[revPBE] YPtBi [F-43m]: VRH shear modulus G = 39.47 GPa, VRH-averaged elastic modulus E = 102.2 GPa, single-crystal elastic constant C11 = 135.0 GPa, single-crystal elastic constant C12 = 57.17 GPa, single-crystal elastic constant C44 = 39.86 GPa, Poisson's ratio (Voigt–Reuss–Hill average) = 0.295
[PET-OMAD-S (machine-learned potential)] Cd₂Zn₂S₃Se [P3m1]: VRH shear modulus G = 22.42 GPa, VRH-averaged elastic modulus E = 60.21 GPa, single-crystal elastic constant C11 = 92.66 GPa, single-crystal elastic constant C12 = 50.00 GPa, single-crystal elastic constant C13 = 43.38 GPa, single-crystal elastic constant C33 = 115.8 GPa
[PET-MAD-S 1.6 (machine-learned potential)] Ag₅CuSn₂ [Pm]: VRH shear modulus G = 21.52 GPa, VRH-averaged elastic modulus E = 59.42 GPa
[PBE] ordered Sc₀.₅Al₀.₅N [R3m]: VRH shear modulus G = 57.99 GPa, VRH-averaged elastic modulus E = 154.9 GPa, single-crystal elastic constant C11 = 266.8 GPa, single-crystal elastic constant C12 = 101.2 GPa, single-crystal elastic constant C13 = 90.67 GPa
[MACE-MPA-0 (machine-learned potential)] BaCaNb2O6 [P4/mmm]: VRH shear modulus G = 63.42 GPa, VRH-averaged elastic modulus E = 169.2 GPa, single-crystal elastic constant C11 = 321.3 GPa, single-crystal elastic constant C12 = 102.3 GPa, single-crystal elastic constant C13 = 90.40 GPa, single-crystal elastic constant C33 = 321.5 GPa
[MACE-MPA-0 (machine-learned potential)] Cd3Hg3S5Se [P3m1]: VRH shear modulus G = 14.03 GPa, VRH-averaged elastic modulus E = 38.34 GPa, single-crystal elastic constant C11 = 71.88 GPa, single-crystal elastic constant C12 = 37.61 GPa, single-crystal elastic constant C13 = 32.84 GPa, single-crystal elastic constant C33 = 80.12 GPa
[PET-OMAD-S+D3(BJ) (machine-learned potential)] diantimony trisulfide [R-3m]: VRH shear modulus G = 22.62 GPa, VRH-averaged elastic modulus E = 58.56 GPa, single-crystal elastic constant C11 = 85.48 GPa, single-crystal elastic constant C12 = 30.72 GPa, single-crystal elastic constant C13 = 34.75 GPa, single-crystal elastic constant C33 = 60.42 GPa
[LDA] gallium(III) antimonide: VRH shear modulus G = 32.17 GPa, VRH-averaged elastic modulus E = 80.23 GPa, single-crystal elastic constant C11 = 83.04 GPa, single-crystal elastic constant C12 = 37.77 GPa, single-crystal elastic constant C44 = 40.71 GPa, Poisson's ratio (Voigt–Reuss–Hill average) = 0.247; vs experiment: shear modulus = 35.4 GPa (zincblende, isotropic polycrystal average), Young's modulus = 76 GPa (sphalerite), C11 = 88.5 GPa (cubic, 298 K), C12 = 40.23 GPa (single crystal, 300 K), C44 = 43.4 GPa, Poisson's ratio = 0.31 (zincblende)